- 2H-NbS$_2$, Ir-on-Nb substitution ($\mathrm{Ir_{Nb}}$), 1 in 8: r2SCAN+D3(BJ) lattice constant a 3.304 Å, c 12.01 Å, average nearest-neighbor distance at the 6-coordinate dopant site 2.424 Å, volumetric strain based on volume per atom -1.266 %
- Mg6InGa5 (space group C2/m), (010) surface, 12.9 Å film: r2SCAN+D3(BJ) (remark: doubtful) electronic DOS in a window of about ±0.2 eV centered on the Fermi energy 0.355 states/eV per atom
- HfGe$_2$BiO$_8$ (space group I$\bar{4}$m2), (100)-oriented surface, 6.8 Å film: r2SCAN meta-GGA electronic DOS in a window of about ±0.2 eV centered on the Fermi energy 0.195 states/eV per atom
- Ca$_2$Ir$_4$NiP$_3$ (space group P$\bar{4}$m2), neutral Ca vacancy ($\mathrm{V_{Ca}}$), 30-atom cell: GGA-PBEsol electronic DOS in a window of about ±0.4 eV centered on the Fermi energy 0.565 states/eV per atom
- ordered Cd$_{0.75}$Hg$_{0.25}$Se (space group Pmn2$_1$), (110)-oriented surface, 11.3 Å film: r2SCAN meta-GGA theoretical direct gap E$_g$,dir 1.441 eV
- Mg$_2$Cd$_2$Se$_3$Te (space group Cm), neutral Cd-on-Mg antisite ($\mathrm{Cd_{Mg}}$) (site 1 of 2), 32-atom cell: DFT-LDA theoretical widest band gap in the vicinity of the Fermi level 0.890 eV, theoretical E$_{gap}$ (HOMO-LUMO) 0.890 eV
- Ba$_2$AlSiP (space group P2$_1$/m), (010)-oriented surface, 13.0 Å film: HSE12 theoretical direct gap E$_g$,dir 0.964 eV
- NbAlC (space group P4/nmm), neutral C vacancy ($\mathrm{V_{C}}$), 48-atom cell: r2SCAN meta-GGA electronic DOS in a window of about ±0.4 eV centered on the Fermi energy 0.437 states/eV per atom
- HfZrRuRh (space group F-43m): MACE-MPA-0 (machine-learned potential) (remark: without LO-TO splitting) top zone-centre optical mode 180 cm-1
- GeSiO4 (space group P-421m), neutral Si vacancy, 24-atom cell, from the pure elements: SevenNet-l3i5+D3(BJ) (machine-learned potential) defect formation energy 14.84 eV
- NbRh$_2$Zn (space group I4/mmm), (100)-oriented surface, 6.1 Å film: r2SCAN meta-GGA theoretical band-gap energy 0.00 eV
- TaMoRuCo$_5$ (space group Amm2): DFT-LDA electronic DOS in a window of about ±0.4 eV centered on the Fermi energy 1.013 states/eV per atom
- D022 NbPd3 (space group I4/mmm), Ti substituting for Pd (site 2 of 2), 1 in 27: vdW-DF3-opt1 (remark: doubtful: it includes the strain energy of another functional's geometry) substitution energy 0.67 eV
- Ca$_3$Mg$_2$In$_3$ (space group Immm), (010)-oriented surface, 9.8 Å film: DFT-LDA electron work function 2.60 eV
- Be$_3$HgTe$_2$S$_2$ (space group Cmm2): HSE06 hybrid DFT hole eff. mass (directional harmonic avg.) 0.275 mₑ, modulus of rigidity (Hill average) 34.33 GPa, VRH Young's modulus 87.75 GPa, excess enthalpy over a mechanical mixture of P$\bar{4}$3m Be$_3$HgTe$_4$ and P$\bar{4}$3m Be$_3$HgS$_4$ 79.44 meV/atom, Voigt-Reuss-Hill Poisson ratio ν$_{VRH}$ 0.278, aggregate compressional wave velocity V$_P$ 4.535 km s⁻¹
- In$_7$N$_2$PAs$_4$ (space group Imm2), neutral As vacancy ($\mathrm{V_{As}}$) (site 4 of 4), 28-atom cell, from the pure elements: r2SCAN meta-GGA defect formation energy 2.12 eV